DFT results

crystal  system  functional  remark  result
gaseous Me2SO  name: dimethyl sulfoxide  binary-encounter-Bethe (BEB) theory on Hartree-Fock orbitals with an ωB97M-V threshold  not checked against measurements  electron energy at which the ionization cross section peaks 80 eV
the gas-phase dissociation CrO2Me2⁺ (rearranged) → CrO2Me⁺ (rearranged) + CH3  -  ωB97M-V//ωB97X-D3(BJ)  not checked against measurements; unsure, as CCSD(T) disagrees; the double hybrid and the other functionals disagree  energy change on dissociation at 0 K 1.80 eV
reaction Ru(CH2CHCHCH2)(PhEt)* → Ru(CH2CHCHCH)(PhEt)* + H* on Ru(0001) precovered with 10.1 H per nm²  1.59 nm² cell, PhEt: ethylbenzene  harmonic transition-state theory on rev-vdW-DF2  this method missed its lab check on clean surfaces' barriers; the barrier may be far too high, as the path may not begin at the reactant's lowest pose; the search may have missed a lower arrangement of the layer; may be too fast, as any rise to the separated fragments isn't counted  log10 of the rate constant of the forward reaction in s⁻¹ at 200 °C 3.8; log10 of the rate constant of the forward reaction in s⁻¹ at 300 °C 5.3; log10 of the rate constant of the forward reaction in s⁻¹ at 400 °C 6.4; log10(reaction probability per collision from the gas) at 300 °C, site blocking by the layer ignored 0.0
otherwise H-covered Si(001)-2×1  reaction SiH2CH3* + H* → SiH2* + CH4(g) (elimination from an adsorbed fragment; the group's CH3 leaves with the other site's H) at the two atoms of one dimer (Si-SiH2CH3 and Si-H), 2.36 nm² cell  rev-vdW-DF2//r2SCAN+rVV10  not checked against measurements  ΔE$_{r}$ at the best site identified, products at infinite separation 1.07 eV